Simulation summary

| compound | system | functional | remark | result |
|---|---|---|---|---|
| the reaction CuI* → Cu* + I* on Cu(111) | - | rev-vdW-DF2 | - | r(Cu···I) of the scissile bond in the transition structure 3.35 Å; imaginary frequency of the transition state (magnitude, rigid slab) 34 cm-1; Bader charge on the adsorbate in the transition state (net) -0.23 e; ΔE$_{ZPE}$‡ for the forward reaction -0.01 eV |
| reaction Mo(N(CH3)2)3(NH2)* → Mo(HN(CH3)2)(N(CH3)2)2(NH)* on Mo/N-terminated β-Mo2N(001) | - | harmonic transition-state theory on optB88-vdW//rev-vdW-DF2 | the same calculation in rev-vdW-DF2 missed its lab check on barriers | log10 k$_{f}$(200 °C) in s⁻¹ -1.6; log10 k$_{f}$(300 °C) in s⁻¹ 0.9; log10 k$_{f}$(400 °C) in s⁻¹ 2.7; lg(k$_{rev}$/s⁻¹) at 300 °C 2.1 |
| clean Mo(110) | reaction Ru(EtCp)2 → C14H17Ru* + H* (by C-H scission; Ru(EtCp)2 = bis(ethylcyclopentadienyl)ruthenium) at a full inhibitor layer of aniline (bound by aniline → C6H6N* + ½ H2; 2.6 per nm²), less one molecule per cell,, 1.54 nm² periodic slab, gas held at 10 Pa | transition-state theory on optB88-vdW//r²SCAN+rVV10 | not checked against measurements; with estimated vibrations | Arrhenius activation energy at 250 °C, relative to the adsorbed state 0.19 eV; log10 of the first-order rate constant for reaction of the adsorbed species, in s⁻¹, at 250 °C 11.3; log10 of the backward rate constant (s⁻¹) at 250 °C 3.7; log10 of the reaction probability per impingement at T = 250 °C 0.0 |
| Si(100)-(2×1), with one F on each dimer atom | surface Si atom (bonded to F and 2 Si, and to O of the adsorbate; 1.4 Å below the adsorbate-free surface's top heavy atom; Si-F 1.61 Å, Si-Si 2.36 Å, Si-adsorbate O 1.61 Å) beside reacted H2O2 (split into 2 × OH (on Si)), coverage 0.85 per nm² | PBEsol ΔSCF on r²SCAN+rVV10 geometries | other products may be lower | Si 2p3/2 BE (vs. E$_{vac}$ of the adsorbate-free surface, one-point calibration to experiment) 107.22 eV; silicon 2p3/2 core-electron binding energy shift (ΔCEBE) from the same level in the substrate 1.58 eV |